First-principles data

compound	symmetry	system	method	remark	result
orthorhombic Mg5 Ta3 Zr1	Imm2, no. 44	-	r2SCAN meta-GGA	-	E_f 0.14 eV/atom
hexagonal Se3 Te1 W2	P-6m2, no. 187	neutral W-site vacancy (site 3 of 3), 36 atoms per supercell, pure elements as reference	r²SCAN+rVV10	-	E_form 5.01 eV
tetragonal N2 Sc1 Y1	I41/amd, no. 141	(001) facet, 7.0 Å slab	HISS	doubtful: it includes the strain energy of another functional's geometry	surface energy 1.22 J/m^2
InCoTiS3	P21/m	neutral Co vacancy, 36-atom cell	DFT (PBEsol)	-	DOS near E_F (about ±0.4 eV) 0.501 states/eV per atom; electron spin polarization in an energy window around E_F -9.80 %; net μ_spin per cell 4.365 μB; highest spin magnetic moment among all atomic sites 0.744 μB
TlCu3Se2	C2/m	(110) surface, 11.1 Å film	optPBE-vdW	-	electron affinity 3.43 eV
cubic In2 N1 O1 Y6	Fm-3m, no. 225	-	DFT-LDA	doubtful: it includes the strain energy of another functional's geometry	E_f -1.47 eV/atom
monoclinic Ge8 S1 Se5 Te2	Pm, no. 6	substitutional Ga on the Ge site (site 6 of 8), substitution level 1/16	rVV10	doubtful: it relaxed to a cell whose proportions differ from the given one's by over 8%	ΔE_sub 0.21 eV
tetragonal SrTiO3	-	substitutional La on the Sr site, substitution level 1/8	r2SCAN meta-GGA	doubtful	net μ_spin per cell 0.469 μB; highest spin magnetic moment among all atomic sites 0.049 μB